Calculated properties

When the indium gallium aluminum nitride In3GaAl3N7 (space group R3m, rhombohedral) is calculated with PET-OMAD-S+D3(BJ) (machine-learned potential), the elastic tensor component C44 is 57.11 GPa, the Voigt-Reuss-Hill Poisson ratio ν_VRH is 0.311, the empirical Vickers hardness estimate is 10.93 GPa, the polycrystalline longitudinal elastic wave velocity vl is 6.834 km/s, the transverse acoustic velocity vT in polycrystalline form is 3.580 km/s and the Debye temperature from elastic constants is 514.2 K.
When the zinc tin oxide ZnSnO3 (space group P4/mbm, tetragonal) is calculated with rigid-ion Morse (force field), the elastic tensor component C44 is 28.60 GPa, the Voigt-Reuss-Hill Poisson ratio ν_VRH is 0.330, the polycrystalline longitudinal elastic wave velocity vl is 6.012 km/s, the transverse acoustic velocity vT in polycrystalline form is 3.031 km/s and the Debye temperature from elastic constants is 442.5 K.
We ran PET-OMat-S (machine-learned potential) on the Fe-Cu-Au compound FeCu2Au (space group R-3m, rhombohedral) and found that its elastic tensor component C44 is 38.65 GPa, its Voigt-Reuss-Hill Poisson ratio ν_VRH is 0.391, its polycrystalline longitudinal elastic wave velocity vl is 4.037 km/s, its transverse acoustic velocity vT in polycrystalline form is 1.711 km/s and its Debye temperature from elastic constants is 240.2 K.
We ran vdW-DF-C09 on AuCN (space group R3m, rhombohedral) and found that its elastic tensor component C44 is -1.43 GPa.
When CoP2O6 (space group P-31m) is calculated with DFT-r2SCAN (remark: not the ground state), the elastic tensor component C44 is 72.33 GPa, the maximum site-projected spin moment is 2.738 Bohr magnetons, the Voigt-Reuss-Hill Poisson ratio ν_VRH is 0.263, the polycrystalline longitudinal elastic wave velocity vl is 8.841 km/s, the transverse acoustic velocity vT in polycrystalline form is 5.015 km/s and the Debye temperature from elastic constants is 810.0 K.
We ran MACE-MPA-0 (machine-learned potential) on the titanium molybdenum vanadium oxide TiMoVO6 (space group P-31c, trigonal) and found that its elastic tensor component C44 is 79.02 GPa, its Voigt-Reuss-Hill Poisson ratio ν_VRH is 0.353, its polycrystalline longitudinal elastic wave velocity vl is 7.429 km/s, its transverse acoustic velocity vT in polycrystalline form is 3.543 km/s and its Debye temperature from elastic constants is 533.0 K.
We ran MEAM (force field) on the Co-Ni compound Co7Ni2 (space group P-31m, trigonal) and found that its elastic tensor component C44 is 79.05 GPa, its Voigt-Reuss-Hill Poisson ratio ν_VRH is 0.313, its polycrystalline longitudinal elastic wave velocity vl is 6.044 km/s, its transverse acoustic velocity vT in polycrystalline form is 3.151 km/s and its Debye temperature from elastic constants is 471.6 K.
When the indium chromium oxide In2CrO6 (space group I-42m, tetragonal) is calculated with MACE-MPA-0 (machine-learned potential), the elastic tensor component C44 is 26.37 GPa, the Voigt-Reuss-Hill Poisson ratio ν_VRH is 0.366, the polycrystalline longitudinal elastic wave velocity vl is 5.766 km/s, the transverse acoustic velocity vT in polycrystalline form is 2.647 km/s and the Debye temperature from elastic constants is 379.2 K.
We ran MACE-MPA-0 (machine-learned potential) on the Ti-Co-Ga compound Ti6CoGa2 (space group P-62m, hexagonal) and found that its elastic tensor component C44 is 62.18 GPa, its Voigt-Reuss-Hill Poisson ratio ν_VRH is 0.307, its polycrystalline longitudinal elastic wave velocity vl is 5.569 km/s, its transverse acoustic velocity vT in polycrystalline form is 2.940 km/s and its Debye temperature from elastic constants is 390.3 K.
We ran PET-OMat-S (machine-learned potential) on CeNi3B2 (space group P6/mmm) and found that its elastic tensor component C44 is 85.09 GPa, its Voigt-Reuss-Hill Poisson ratio ν_VRH is 0.301, its polycrystalline longitudinal elastic wave velocity vl is 5.782 km/s, its transverse acoustic velocity vT in polycrystalline form is 3.084 km/s and its Debye temperature from elastic constants is 454.9 K.
When the Ni-Co-Pd compound NiCo4Pd (space group P3m1, trigonal) is calculated with PET-OMat-S (machine-learned potential), the elastic tensor component C44 is 65.34 GPa, the Voigt-Reuss-Hill Poisson ratio ν_VRH is 0.300, the polycrystalline longitudinal elastic wave velocity vl is 5.540 km/s, the transverse acoustic velocity vT in polycrystalline form is 2.959 km/s and the Debye temperature from elastic constants is 433.2 K.
We ran MACE-MPA-0 (machine-learned potential) on the Ni-Ir compound NiIr7 (space group I4/mmm, tetragonal) and found that its elastic tensor component C44 is 212.2 GPa, its Voigt-Reuss-Hill Poisson ratio ν_VRH is 0.290, its polycrystalline longitudinal elastic wave velocity vl is 5.570 km/s, its transverse acoustic velocity vT in polycrystalline form is 3.029 km/s and its Debye temperature from elastic constants is 416.5 K.